Calculated properties

HSE06 ΔSCF on r²SCAN geometries predicts that an O atom (neighbours Ga at 1.85 Å (which has 4 O), Zn at 1.94 Å (4 O), Ga at 1.95 Å (5 O)) in a-InGaZnO4 (non-defective cell, melt-quench realization 8) (remark: not checked against measurements; a learned potential made the glass) has an EB(O 1s) − ⟨EB(O 1s, defect-free film)⟩ of -0.49 eV.